Simulation summary

crystal, space group, system, functional, frequency below which heat is carried (50%) [cm-1], frequency below which heat is carried (90%) [cm-1]
CuCrS₂, #160, temperature: 300 K, r2SCAN, 47, 183
Cr2P4O13, P21/c, at 600 K, r2SCAN+U, 64, 309
Ba₂CaSi₄B₂O₁₄, #121, temperature: 600 K, r2SCAN, 68, 525
BiNiB₃O₇, #39, temperature: 600 K, r2SCAN+U, 70, 613
MgMn₂WO₆, #14, temperature: 300 K, r2SCAN+U, 59, 267
Sm₂TiO₅, #62, temperature: 600 K, r2SCAN, 49, 185
Sr2CdAs2, Cmc21, at 300 K, r2SCAN+rVV10, 36, 111
half-Heusler LiZnN, -, temperature: 300 K, r2SCAN, 125, 187
MoO3, P63, at 300 K, r2SCAN, 74, 170
SrGe₂B₂O₈, #62, temperature: 300 K, r2SCAN, 54, 197
Ho₂O₂Se, #164, temperature: 300 K, r2SCAN, 84, 139
YCoB2, Pnma, at 600 K, r2SCAN, 106, 160
La₂ZnNiO₆, #148, temperature: 300 K, r2SCAN+U, 85, 387
Sr₂BiAlSe₅, #36, temperature: 600 K, r2SCAN+rVV10, 34, 131
Ca₉Sn₃N₂, #164, temperature: 300 K, r2SCAN, 51, 132
Y₂ZnS₄, #227, temperature: 600 K, r2SCAN, 33, 90
La₃CuSnSe₇, #173, temperature: 300 K, r2SCAN+rVV10, 29, 72
Y₂FeRuO₇, #74, temperature: 300 K, r2SCAN+U, 56, 232
LiPr2OsO6, P21/c, at 600 K, r2SCAN, 52, 137
Tl₂SiS₃, #2, temperature: 300 K, r2SCAN+rVV10, 20, 179
MgFeGaO₄, #74, temperature: 300 K, r2SCAN+U, 74, 141
BiAlS₃, #14, temperature: 300 K, r2SCAN+rVV10, 29, 119
Mn(PO4)F, P-1, at 600 K, r2SCAN+U, 90, 310
CaMg₅Sb₄, #164, temperature: 300 K, r2SCAN+rVV10, 49, 106